First-principles data

| Compound | Symmetry | System | Method | Remark | Result |
|---|---|---|---|---|---|
| HgTl2PbBr4 | C2/m, monoclinic | -2.25% isotropic strain within the (010) plane | PET-OMat-S (machine-learned potential) | - | energy relative to the unstrained cell 2.398 meV/atom; mean in-plane stress, positive in tension -0.471 GPa |
| cadmium sulfide (CdS) | R3m, rhombohedral | +2.25% biaxial strain in (0001), no Poisson relaxation | Stillinger-Weber (force field) | - | energy relative to the unstrained cell 11.47 meV/atom; mean in-plane stress, positive in tension 3.176 GPa |
| CdIr2Sn2 | P-3m1, trigonal | +3% isotropic strain within the (0001) plane | r2SCAN | doubtful | energy relative to the unstrained cell 20.46 meV/atom |
| MgSc2GeO6 | P-3m1, trigonal | -1.6% isotropic strain within the (0001) plane | GAM | - | energy relative to the unstrained cell 3.375 meV/atom; mean in-plane stress, positive in tension -3.293 GPa |
| CuGa2AsS2 | I-4m2, tetragonal | -1% axial strain in the [100] direction | r2SCAN | - | energy relative to the unstrained cell 0.785 meV/atom; uniaxial stress, positive in tension -1.219 GPa |
| hafnium oxide (HfO2) | P4_2/nmc, tetragonal | shear strain of +5.4% between the [001] and [110] directions | MS-B86bl | - | energy relative to the unstrained cell -0.227 meV/atom; shear stress 0.045 GPa |
| InGa2BAs4 | R3m | -2.4% biaxial strain in the (0001) plane | PET-MAD-S 1.6 (machine-learned potential) | - | energy relative to the unstrained cell 11.64 meV/atom; mean in-plane stress, positive in tension -3.719 GPa |
| TaRhCo | P6_3/mmc, hexagonal | +3% isotropic strain within the (0001) plane | MACE-MPA-0 (machine-learned potential) | - | energy relative to the unstrained cell 40.67 meV/atom; mean in-plane stress, positive in tension 14.49 GPa |
| TiSi3C4 | Amm2, orthorhombic | +2.25% strain along the [010] axis, no transverse cell relaxation | PBEsol | - | energy relative to the unstrained cell 6.153 meV/atom; uniaxial stress, positive in tension 8.146 GPa |
| MgMoN2 | P6_3/mmc, hexagonal | +1% axial strain in the [0001] direction | PBEsol | - | energy relative to the unstrained cell 1.351 meV/atom; uniaxial stress, positive in tension 5.019 GPa |
| Sn3Ge5 | Cm | +3% biaxial strain in the (001) plane | GFN1-xTB (tight binding) | - | energy relative to the unstrained cell 13.85 meV/atom; mean in-plane stress, positive in tension 2.599 GPa |
| chalcopyrite zinc tin phosphide | I-42d, tetragonal | +1.5% axial strain in the [110] direction | PBEsol | - | energy relative to the unstrained cell 1.645 meV/atom; uniaxial stress, positive in tension 1.568 GPa |